DFT results

TlCdPuTe3 (space group Cmcm) / r2SCAN+rVV10 / site moments (Pu) 4.99 μB
ZrNi6Ga6 (space group Immm, #71) / DFT (r2SCAN) / site moments (Zr) 0.04 μB
CaCo2Si (space group R-3m, #166) / DFT (r2SCAN) / site moments (Ca) -0.05 μB / site moments (Co) 1.65 μB
FeCoNi4 (space group P2_1/m, #11) / DFT (r2SCAN) / site moments (Fe) 3.07 μB / site moments (Co) 1.94 μB
C20H32CoN10O8 (space group P-1, #2) / r2SCAN+rVV10 / site moments (Co) 2.58 μB
Na2RuTeO6 (space group R3, #146) / DFT (r2SCAN) / site moments (Ru) 1.17 μB
Mo3Ni (space group Cmmm, #65) / DFT (r2SCAN) / site moments (Ni) 0.06 μB
MnPtCu2 (space group I4/mmm) / DFT (r2SCAN) / site moments (Mn) 3.97 μB / site moments (Pt) 0.19 μB / site moments (Cu) 0.07 μB
Am5Ta2O12 (space group C2/m, #12) / DFT (r2SCAN) / site moments (Ta) 0.05 μB
BaCu(SeO3)2 (space group P2_1/c, #14) / r2SCAN+U / site moments (Cu) 0.70 μB
Ni5Pd2Pt2 (space group C2/m) / DFT (r2SCAN) / site moments (Pd) 0.29 μB / site moments (Pt) 0.35 μB
Mn2Co4Ga2C (space group I4/mmm, #139) / DFT (r2SCAN) / site moments (Mn) 2.64 μB / site moments (Co) 1.15 μB / site moments (Ga) -0.08 μB / site moments (C) -0.22 μB